Computed values

Compound; Symmetry; System; Functional; Remark; Magnetic moment [μB/atom]; experiment
Ni15Al4Ge; P4/mmm; applied [110]–[001] shear of +1.5%; PBEsol; -; 0.00; -
La2TiVS6; Fm-3m; -; PBEsol; -; 0.13; -
Ba2Mg2NiF10; C2/m; -; PBE+U; -; 0.13; -
SrNi2As2O8; R-3; -; r2SCAN; -; 0.00; -
AgCuMn2Sb2; P-4m2; (001)-plane biaxial strain: -0.75%; PBE; -; 0.00; -
YMn2O4; C2/c; -; PBE+U; not the ground state; 1.29; -
VSn2S3Se3; P3m1; (0001)-plane biaxial strain: -3%, cell clamped out of plane; LDA; -; 0.10; -
Rb2KMn2F7; I4/mmm; -; r2SCAN; -; 0.00; -
VMn2Si; Fm-3m; -; LDA; -; 0.00; -
SbVO3F; P21/c; -; r2SCAN; -; 0.17; -
NaVO2; C2/m; (100)-plane biaxial strain: +0.8%; PBEsol; -; 0.00; -
WMoCo6; P-6m2; +0.5% biaxial strain in the (0001) plane; LDA; -; 0.10; -
MnRhNiSn; F-43m; -; LDA; -; 1.02; MnRhNiSn (L2_1 Heusler, Fm-3m): saturation moment per atom 1.01 μB
Mn2CoNi; Pmmm; (001)-plane biaxial strain: +2%; LDA; -; 0.00; -
Co2PtNi; Cmmm; -; PBE; -; 1.14; -
LiNiP2O7; C2; (100)-plane biaxial strain: -1.6%; HSEsol; -; 0.09; -